Computed values

- adsorbate-free Ir (111) facet, surface Ir atom (bonded to 9 Ir, and to W of the adsorbate; level with the adsorbate-free surface's top heavy atom; one of 2 alike) beside reacted W(CO)6 (split into C4O4W (on Ir) and 2 × CO (on Ir)), coverage 0.98 per nm²: r2SCAN ΔSCF on r2SCAN+rVV10 geometries (remark: its lab check passed, but had no case like this; other products may be lower) Ir 4f7/2 binding energy (referenced to the Fermi level, calibrated to one measured line) 60.36 eV, Ir 4f7/2 binding energy shift relative to the substrate peak -0.45 eV, initial-state contribution to the substrate-referenced iridium 4f7/2 binding-energy shift -0.48 eV, relaxation contribution to the Ir 4f7/2 chemical shift with respect to the substrate peak 0.03 eV